DFT results

According to r2SCAN, La₂CoSi [P6₃/mmc] has a magnetization M of 0.20 μB per atom.

At the r2SCAN level, TiMoB₂ [Amm2] shows a magnetization M of 0.00 μB per atom.

At the r2SCAN+rVV10 level, Zn₃WO₆ [P4̄2₁m] shows a magnetization M of 0.00 μB per atom.

According to r2SCAN, Si5C4 [P-4m2] has a magnetization M of 0.00 μB per atom.

At the r2SCAN level, PbMg₁₁Te₁₂ [P3m1] shows a magnetization M of 0.00 μB per atom.

According to r2SCAN+rVV10, BiSbO₂F₂ [Pnma] has a magnetization M of 0.00 μB per atom.

According to r2SCAN, HfSiPO2N3 [P21/c] has a magnetization M of 0.00 μB per atom.

At the r2SCAN level, Ni₃Cd₂Sn [Cm] shows a magnetization M of 0.00 μB per atom.

At the r2SCAN+rVV10 level, MgPd₃TlSb [P3m1] shows a magnetization M of 0.00 μB per atom.

At the r2SCAN+rVV10 level, Sc₅Te₄Se₄ [P1] shows a magnetization M of 0.00 μB per atom.

According to r2SCAN, AcN₂ [C2/c] has a magnetization M of 0.00 μB per atom.

According to r2SCAN, NbCu₄In₅ [P4/mmm] has a magnetization M of 0.00 μB per atom.

According to r2SCAN+U, CuSc₂Ti₅O₁₄ [P1̄] (remark: the magnetic order is undecided) has a magnetization M of 0.05 μB per atom.

At the r2SCAN level, Pt₅Cu [I4/mmm] shows a magnetization M of 0.00 μB per atom.

According to r2SCAN, IrSn₂Ge [P2₁/c] has a magnetization M of 0.00 μB per atom.

At the r2SCAN+rVV10 level, B1 ytterbium(II) telluride shows a magnetization M of 0.00 μB per atom.

According to r2SCAN, Zr9C8 [P-31m] has a magnetization M of 0.00 μB per atom.

According to r2SCAN, TiCoCu₂ [Pmmn] has a magnetization M of 0.00 μB per atom.

According to HSE06, LaAgO₂ [R3̄m] has a magnetization M of 0.00 μB per atom.

According to r2SCAN+rVV10, ThAsI [Pnma] has a magnetization M of 0.00 μB per atom.

According to r2SCAN, Li₈Ca₅MgSi₄N₁₂ [P2/m] has a magnetization M of 0.00 μB per atom.

According to r2SCAN, AgAl₂F₇ [P1̄] has a magnetization M of 0.00 μB per atom.

According to PBEsol, TaVC2 [R-3m] has a magnetization M of 0.00 μB per atom.

According to r2SCAN+rVV10, Ca₄Bi₄UO₁₃ [P4/m] has a magnetization M of 0.00 μB per atom.